formula, space group, system, method, remark, result
MgGa2SiN4, Pmm2, -, DFT (PBEsol), -, lowest zone-centre optic mode frequency (negative when imaginary) 143.7 1/cm; directionally averaged lattice thermal conductivity κ_L at room temperature 57.88 W/(m·K); mean κ_lat of the monoisotopic crystal at room temperature 61.41 W/(m·K)
ScTa5, Cmmm, -, DFT (r2SCAN), -, crystal density 14.04 g/cm^3; average distance from each atom to its closest neighbor 2.847 Å; lattice parameter a 4.756 Å; b-axis length 9.867 Å; c-axis lattice parameter 4.786 Å; first-shell ⟨d⟩ at the Ta site 3.031 Å
MnCo5P, P4/mmm, -, DFT (r2SCAN), -, magnetic moment per atom 1.37 μB per atom
Y2Pt2Ag, Immm, in the unit cell of Y2Pt2Cu, DFT (r2SCAN), "doubtful: the average over energy may be far from the value at the Fermi level itself, and can even change the other way", N(E) within ~0.2 eV of E_F 0.535 states/eV per atom